First-principles data

Q: What does vdW-DF3-opt1 give for Sc5Si2Te2 (space group Cmce) (remark: doubtful: it includes the strain energy of another functional's geometry)?
A: The E_form is -1.0 eV atom⁻¹.

Task: estimate the optB88-vdW result for Ga3Pt2Sc3 (space group P-62m) (remark: doubtful: it includes the strain energy of another functional's geometry).
Answer: E_form -0.9 eV atom⁻¹

Q: What does PET-OMat-S (machine-learned potential) give for Ga2AlIn3N5As (space group Cm)?
A: The E_form is -0.1 eV atom⁻¹.

Q: What does WC give for Ni8W (space group I4/mmm) (remark: doubtful: it includes the strain energy of another functional's geometry)?
A: The E_form is -0.1 eV atom⁻¹.

Q: What does r²SCAN give for MnIn3Zn2S8 (space group R-3m)?
A: The E_form is -0.8 eV atom⁻¹.

Task: estimate the BEEF-vdW result for a sheet of PtSSe (space group C2/m) (1 layer) (remark: doubtful: it includes the strain energy of another functional's geometry).
Answer: E_form -0.3 eV atom⁻¹

Task: estimate the HSE06 result for NbTiCN (space group I4_1md) (remark: doubtful: it includes the strain energy of another functional's geometry).
Answer: E_form -1.2 eV atom⁻¹

Q: What does N12 give for Ru3HfBa4O12 (space group R-3m) (remark: doubtful: it includes the strain energy of another functional's geometry)?
A: The E_form is -2.2 eV atom⁻¹.

Task: estimate the r²SCAN result for In4Au4TeSe7 (space group Pm).
Answer: E_form -0.5 eV atom⁻¹

Task: estimate the HSE06 result for Zn2HgCdSe4 (space group Pm).
Answer: E_form -0.7 eV atom⁻¹

Q: What does BLYP give for Ga4Au4Ca2LaSr (space group C2/m) (remark: doubtful: it includes the strain energy of another functional's geometry)?
A: The E_form is -0.7 eV atom⁻¹.

Task: estimate the r2SCAN+D3(BJ) result for a sheet of BiAs3S6 (space group P21/m) (1 layer).
Answer: E_form -0.2 eV atom⁻¹

Q: What does PBEsol give for Sc4PAsSb2 (space group Imma)?
A: The E_form is -1.2 eV atom⁻¹.

Q: What does vdW-DF2 give for PtSTe (space group P2_1/m) (remark: doubtful: it includes the strain energy of another functional's geometry)?
A: The E_form is -0.1 eV atom⁻¹.

Task: estimate the PBEsol result for Au6Pd2Cr (space group C2/m) (remark: not the ground state).
Answer: E_form 0.0 eV atom⁻¹

Task: estimate the PBEsol result for PbAgNaSe2 (space group P2/c).
Answer: E_form -0.5 eV atom⁻¹